compound; symmetry; system; theory; result
Ni2In2Ga; P-3m1; -; r2SCAN; magnetic moment per atom 0.00 μ_B/atom
SrGeF₆; R-3; -; r2SCAN; bulk modulus K 53 GPa
YPt2Cu7Au3; Imm2; (010) surface; r2SCAN; E_surf 1.34 J m-2
Pt₁₅TcPS₁₅; P1; -; r2SCAN; magnetic moment per atom 0.00 μ_B/atom